First-principles data

Within HISS, In3AlSb3As in Cm, #8 is found to have an atomic volume of 31.2 Å3/atom.
Within PET-OMat-S (machine-learned potential), LiLu2RuO6 in P2_1/c, #14 (uniaxially strained by -2.4% along [010]) is found to have an atomic volume of 11.0 Å3/atom.
Na2ZnCl4 in Cmmm, #65 was studied in r²SCAN, where its atomic volume equals 23.6 Å3/atom.
Within vdW-DF-cx, KLiCdO2 in P3m1 is found to have an atomic volume of 14.7 Å3/atom.
Within GGA-PBEsol, Cu2CoSiSe2Te2 in C2 (remark: not the ground state) is found to have an atomic volume of 22.2 Å3/atom.
Within r²SCAN, Ga3AlNSb3 in Pm is found to have an atomic volume of 23.2 Å3/atom.
Within r²SCAN, MgCdZn2Se2S2 in C2, #5 is found to have an atomic volume of 23.3 Å3/atom.
TaNi5 in Cmmm, #65 was studied in r2SCAN+rVV10, where its atomic volume equals 11.4 Å3/atom.
Within r²SCAN, HfRh2Cu in P4/mmm, #123 is found to have an atomic volume of 14.6 Å3/atom.
Within HSE12s, Mo3Cu in P2/m, #10 is found to have an atomic volume of 14.6 Å3/atom.
Within HSEsol, SrLa2Hg3 in P4/mmm, #123 is found to have an atomic volume of 29.5 Å3/atom.
La6FeRuBi2 in R3m, #160 was studied in GGA-PBEsol, where its atomic volume equals 29.5 Å3/atom.